Computed values

Within PBE, a (10-10)-oriented surface of NaBaP in No. 189 (13.6 Å thick) (remark: doubtful: it includes the strain energy of another functional's geometry) is found to have a surface energy γ of 0.6 J/m². In3GaTe4 in No. 97 was studied in PET-MAD-S 1.6 (machine-learned potential) (remark: doubtful: the cell and its end members may not have kept one structure), where its mixing energy relative to InTe and GaTe in the I4/mcm structure equals 28.08 meV per atom. Within r2SCAN, a neutral Mg vacancy in Mg8SiGe3 in Pm-3m (24-atom cell, from the pure elements) (remark: doubtful) is found to have a defect formation energy of 2.0 eV. A sheet of 1T-PtSe2 in P-3m1 (2 layers) was studied in PBE+D3(BJ), where its electron affinity (EA) equals 4.6 eV. PtPdSi in No. 189 was studied in PBEsol, where its cell parameter a equals 6.415 Å, its lattice parameter c equals 3.583 Å, its calculated density equals 12.86 g/cm3, its nearest-neighbor distance averaged over all atoms equals 2.438 Å and its mean nearest-neighbour (NN) distance of silicon for a coordination number of 9 equals 2.545 Å. Within MACE-MPA-0 (machine-learned potential), Mg2SnGeO6 in R3 is found to have a maximum zone-centre vibrational frequency of the computational cell of 676.9 cm-1. Within PBEsol, SrMgO2 in No. 62 is found to have a cell volume per atom of 13 Å3/atom. Substitutional As on the Te site (AsTe) (site 5 of 5) in MgCd2Zn2Te5 in No. 44 (dopant: As, 20%) was studied in AM05, where its calculated maximum bandgap in the neighbourhood of the Fermi energy equals 0.879 eV and its calculated HOMO-LUMO gap equals 0.000 eV.